{"formula": "free-standing (101) slab of polar orthorhombic (Pca21) ZrO2 with 8 cation layers", "case": "polar axis c, with 1 × (Cl⁻ added on the positive face and H⁺ added on the negative face) per 37 Å² cell", "xc": "one-shot HSE06 on r2SCAN+rVV10 orbitals and geometries", "remark": "not checked against measurements; sensitive to the arrangement of H", "ionisation energy minus that of the adsorbate-free film (taken from the bulk valence band edge, mean of both sides) [eV]": -0.06}